When a neutral In vacancy in InGa3As4 in P3m1 (32-atom cell, from the pure elements) is calculated with PET-MAD-S 1.6 (machine-learned potential), the ΔE_f is 3.11 eV.

When C_N (site 5 of 7) in Ga6 In2 N7 Sb1 in #6 (1 out of 14) is calculated with PBEsol, the density of states within about 0.4 eV of the Fermi energy is 0.086 states/eV per atom.

When Be1 C1 N2 in #119 is calculated with r2SCAN (remark: doubtful), the reciprocal of the direction-averaged inverse hole effective mass is 0.759 mₑ.

When Mn_Ti in LiNbO3-type MgTiO₃ (1 out of 8) is calculated with r²SCAN+rVV10, the net spin magnetization integrated over the cell is 3 μ_B and the maximum local spin moment is 2.591 μ_B.

We ran AM05 on the (101) surface of Mn3Ni2 in P4/mmm (10.8 Å film) and found that its density of states within about 0.2 eV of the Fermi energy is 0.970 states/eV per atom, its spin polarisation near the Fermi level is -41.41 % and its maximum local spin moment is 4.250 μ_B.

We ran PBEsol on Pd_Ta in TaCo₂ intermetallic in #227 (1 out of 8) and found that its ΔE_sub is 0.21 eV.

We ran r2SCAN on Mn_Cu in copper cadmium aluminum telluride (CuCdAlTe₃) in #8 (1 out of 6) (remark: doubtful) and found that its ΔE_sub is 0.30 eV.

We ran r2SCAN on HfAgCuIn intermetallic in #216 and found that its density of states within about 0.2 eV of the Fermi energy is 0.322 states/eV per atom and its average v_F is 7.552 10⁵ m/s.

We ran N12 on neutral V_Te in Cd1 Hg1 S1 Te1 in #160 (28-atom simulation cell, with respect to the elemental phases) and found that its ΔE_f is 1.18 eV.

When the (001) surface of LiInF3 in P-1 (13.2 Å film) is calculated with PBEsol, the surface energy σ is 1.17 J/m².

When As1 Np2 P1 in #123 is calculated with r2SCAN, the density of states within about 0.4 eV of the Fermi energy is 0.961 states/eV per atom, the spin polarisation near the Fermi level is 90.19 %, the maximum local spin moment is 3.716 μ_B and the formation energy referenced to the Pm3̄m phases of NpAs and NpP is 12.47 meV/atom.

We ran r²SCAN+SOC on Sb_Bi in As1 Bi2 La4 N2 in #12 (1 out of 6) and found that its density of states within about 0.4 eV of the Fermi energy is 0.253 states/eV per atom.